{"compound": "antifluorite potassium telluride", "system": "(110)-plane biaxial strain: -1%", "method": "DFT-PBE", "density [g/cm³]": 2.474, "mean distance to the nearest neighbour [Å]": 3.540, "shortest distance from Te to its first shell of neighbours [Å]": 3.540, "longest distance from Te to its first shell of neighbours [Å]": 3.567, "strain normal to the (110) plane [%]": 0.784, "experiment": "unstrained K2Te (fluorite, Fm-3m): density 2.52 g/cm³ (pycnometric)"}
{"compound": "aluminum tantalate", "space_group": "I4̄m2", "method": "DFT-PBEsol", "density [g/cm³]": 6.556, "mean distance to the nearest neighbour [Å]": 1.935, "lattice constant a [Å]": 3.810, "lattice constant c [Å]": 9.491, "mean distance from the Al site to its 4 nearest neighbours [Å]": 1.932, "experiment": "AlTaO4 (alumotantite, Pbcn): density 7.47 g/cm³"}
{"compound": "aluminum", "space_group": "Fm3̄m", "method": "DFT (LDA)", "density [g/cm³]": 2.820, "mean distance to the nearest neighbour [Å]": 2.822, "lattice constant a [Å]": 3.991, "mean distance from the Al site to its 12 nearest neighbours [Å]": 2.822, "experiment": "density 2.7 g/cm³ (cubic, 293 K), a = 4.05 Å (face-centered cubic)"}
{"compound": "CsPbI₂Br", "space_group": "Pmmm", "system": "P21/m before relaxation", "method": "DFT-PBEsol", "density [g/cm³]": 5.110, "mean distance to the nearest neighbour [Å]": 3.277, "lattice constant a [Å]": 4.538, "lattice constant b [Å]": 5.821, "lattice constant c [Å]": 8.290, "shortest distance from Pb to another atom [Å]": 2.910}
{"compound": "LaBiIn₂O₆ (lanthanum bismuth indium oxide)", "space_group": "P3̄m1", "method": "DFT-PBEsol", "density [g/cm³]": 7.296, "mean distance to the nearest neighbour [Å]": 2.170, "lattice constant a [Å]": 3.773, "lattice constant c [Å]": 12.44, "mean distance from the La site to its 6 nearest neighbours [Å]": 2.403}
{"compound": "lithium hydroxide", "space_group": "P4/nmm", "method": "PBE+D3(BJ)", "density [g/cm³]": 1.575, "mean distance to the nearest neighbour [Å]": 1.294, "lattice constant a [Å]": 3.512, "shortest distance from Li to another atom [Å]": 1.946, "experiment": "density 1.46 g/cm³ (tetragonal, 298 K), a = 3.56, c = 4.34 Å (tetragonal)"}
{"compound": "Y₅GaN₆ (yttrium gallium nitride)", "space_group": "P6̄m2", "method": "DFT (r2SCAN)", "density [g/cm³]": 5.075, "mean distance to the nearest neighbour [Å]": 2.255, "lattice constant a [Å]": 3.968, "lattice constant c [Å]": 14.36, "mean distance from the Y site to its 4 nearest neighbours [Å]": 2.310}
{"compound": "HfSi4C4Sn", "space_group": "R3m", "method": "rev-vdW-DF2", "density [g/cm³]": 5.775, "mean distance to the nearest neighbour [Å]": 2.017, "lattice constant a [Å]": 3.114, "lattice constant c [Å]": 47.00, "mean distance from the Hf site to its first shell of neighbours [Å]": 2.822}
{"compound": "Zn₄S₂SeTe", "space_group": "P1", "system": "P1 configuration, 54% heteroatomic pairs", "method": "DFT-PBE", "density [g/cm³]": 4.767, "mean distance to the nearest neighbour [Å]": 2.412, "lattice constant a [Å]": 6.977, "lattice constant b [Å]": 8.067, "lattice constant c [Å]": 8.068}
{"compound": "Sn₃S₄Se₂", "space_group": "P3̄m1", "system": "P3̄m1 configuration, 33% heteroatomic pairs", "method": "PBE+D3(BJ)", "density [g/cm³]": 5.060, "mean distance to the nearest neighbour [Å]": 2.619, "lattice constant a [Å]": 3.721, "lattice constant c [Å]": 17.58}
{"compound": "VFeGe", "space_group": "P-62m", "method": "DFT-PBEsol", "density [g/cm³]": 7.891, "mean distance to the nearest neighbour [Å]": 2.399, "lattice constant a [Å]": 6.348, "lattice constant c [Å]": 3.246, "mean distance from the V site to its 11 nearest neighbours [Å]": 2.647}
{"compound": "LiTlTaP₃ (lithium thallium tantalum phosphide)", "space_group": "Ama2", "method": "DFT-PBEsol", "density [g/cm³]": 7.075, "mean distance to the nearest neighbour [Å]": 2.510, "lattice constant a [Å]": 4.843, "lattice constant b [Å]": 6.460, "lattice constant c [Å]": 14.56, "mean distance from the Tl site to its 5 nearest neighbours [Å]": 2.963}
{"compound": "MnRuCo₂Si₂ (manganese ruthenium cobalt silicide)", "space_group": "P3̄m1", "method": "DFT-PBE", "density [g/cm³]": 7.728, "mean distance to the nearest neighbour [Å]": 2.420, "lattice constant a [Å]": 3.988, "lattice constant c [Å]": 5.150, "mean distance from the Si site to its 11 nearest neighbours [Å]": 2.558}
{"compound": "InAgO", "space_group": "P4/mmm", "method": "DFT-PBEsol", "density [g/cm³]": 7.773, "mean distance to the nearest neighbour [Å]": 2.271, "lattice constant a [Å]": 3.401, "lattice constant c [Å]": 4.410, "mean distance from the Ag site to its 4 nearest neighbours [Å]": 2.405}
{"compound": "lead metastannate", "space_group": "P4mm", "method": "rev-vdW-DF2", "density [g/cm³]": 8.877, "mean distance to the nearest neighbour [Å]": 2.152, "lattice constant a [Å]": 4.102, "lattice constant c [Å]": 4.156, "mean distance from the Sn site to its first shell of neighbours [Å]": 2.018, "experiment": "PbSnO3 (phase not stated): density 8.1 g/cm³"}
{"compound": "TaAsBr", "space_group": "P6̄m2", "method": "PBE+D3(BJ)", "density [g/cm³]": 9.056, "mean distance to the nearest neighbour [Å]": 2.673, "lattice constant a [Å]": 3.191, "lattice constant c [Å]": 13.97, "mean distance from the Br site to its 3 nearest neighbours [Å]": 2.658}